With TPSS, we obtain for rhombohedral Bi₃As₅ (No. 160) (pressure: 1 GPa) a calculated band-gap energy of 0.00 eV.